DFT results

Formula	Symmetry	System	Functional	Remark	a_iso(⁶⁷Zn) [MHz]	⁶⁷Zn anisotropic hyperfine constant b (A∥ = a + 2b) [MHz]
wurtzite OZn	P6₃mc	oxygen divacancy, charge +1, spin 1/2, about C1 symmetry, nucleus: Zn with 3 O at 1.93 to 1.94 Å, 3.35 Å from the atom with the most spin	DD-PBE0 on HSE06 geometries	this charge is never the stable one; the isotropic part lacks core polarization	70.4	5.38